1. InGaZnO4 (amorphous, low density, 5.53 g/cm³), O atom (bonded to 2 In and 2 Zn; 2.71 Å from the defect) at interstitial H (charge -1; as H on metal; nearest metals Ga at 1.6 Å, In at 2.5 Å, In at 2.5 Å, Zn at 2.6 Å and Ga at 2.6 Å): r²SCAN (remark: such values missed their lab check; a learned potential made the glass; usually not the lowest form at this charge) oxygen-17 quadrupolar coupling C_Q -1.64 MHz, EFG tensor asymmetry 0.38